Calculated properties

PBEsol+SOC predicts that potassium bromide (#225) (on the lattice of RbBr) has a calculated band gap of 3.88 eV. When unstrained KBr (rock salt, Fm-3m) is measured, the band gap is 7.4 eV (mostly low-temperature values).
LAK predicts that CdCoO3 (Pm-3m) has a N(E) within ~0.4 eV of E_F of 0.582 states/eV per atom, a spin polarisation of the electronic states near the Fermi level of -71.95 % and a largest local magnetic moment (spin contribution) of 2.241 μB.
HSE06@PBE predicts that an isolated sheet of aluminium monoselenide (+1.5% uniaxial strain along a shortest lattice vector) has an E_vac − E_VBM of 5.49 eV.
AM05 predicts that Mn₂OS (#187) (at 10 GPa) has a net magnetization of 1.16 μB/atom.
PBE gives NbTiSiGe (Pmm2) a N(E) within ~0.2 eV of E_F of 0.609 states/eV per atom.
r2SCAN+rVV10 predicts that palladium disulfide (#194) (remark: doubtful) has a N(E) within ~0.2 eV of E_F of 0.282 states/eV per atom.
rSCAN gives TaWS₂Se₂ (#156) (-4.5% biaxial strain in the (0001) plane) a N(E) within ~0.2 eV of E_F of 0.469 states/eV per atom.
r2SCAN predicts that Cd₃Se₂Te (#156) (remark: without LO-TO splitting) has an ω_max(Γ) of 189 cm-1.
PBE predicts that MgB₂ZrO₆ (#148) has a formation energy of -2.82 eV atom⁻¹.
PBE gives ZrS2 (P42/nmc) a cell volume per atom of 20.8 Å3/atom.
PBEsol predicts that TiWTa₂ (#15) has a calculated band gap of 0.00 eV.
PBE gives Ti₂HfCN₂ (#156) (+2% uniaxial strain along [0001]) a unit-cell parameter a of 3.095 Å, a lattice parameter c of 15.43 Å, a density ρ of 8.153 g/cm³, a ⟨d_NN⟩ of 2.182 Å, a shortest Ti–X distance (X in the first shell) of 2.151 Å and a longest Ti bond length in the first coordination shell of 2.227 Å.